Simulation summary

Task: estimate the HSE06 on r2SCAN geometries result for a Ga atom (bonded to 4 O; 3.26 Å from the defect) at an O vacancy holding one H (charge +1; as H on metal; the missing O was bonded to 1 Ga and 2 Zn; nearest metals Ga at 1.8 Å, Zn at 2.1 Å, Zn at 2.8 Å, In at 3.1 Å and Ga at 3.7 Å) in a-InGaZnO4 at a low density of 4.75 g/cm³ (remark: such values missed their lab check; a learned potential made the glass).
Answer: nuclear quadrupole coupling constant C_Q of ⁷¹Ga 21.5 MHz

Task: estimate the LAK on r2SCAN geometries result for a Ga atom (bonded to 5 O; 2.50 Å from the defect) at an O vacancy (charge 0; the missing O was bonded to 1 In, 1 Ga and 2 Zn; nearest metals Zn at 1.6 Å, In at 1.9 Å, Zn at 2.3 Å, Ga at 2.5 Å and Zn at 3.2 Å) in amorphous 1:1:2 indium-gallium-zinc oxide (remark: such values missed their lab check; a learned potential made the glass; it may ionize in a larger cell; includes a lasting rearrangement of the glass).
Answer: nuclear quadrupole coupling constant C_Q of ⁷¹Ga 25.1 MHz

Task: estimate the r2SCAN meta-GGA result for a Ga atom (bonded to 5 O at 1.88 to 2.17 Å) in Ga2O3 in the amorphous phase (sample 3, generated by quenching, no defect introduced) (remark: such values missed their lab check; a learned potential made the glass).
Answer: nuclear quadrupole coupling constant C_Q of ⁷¹Ga 13.8 MHz and quadrupolar asymmetry parameter ηQ 0.07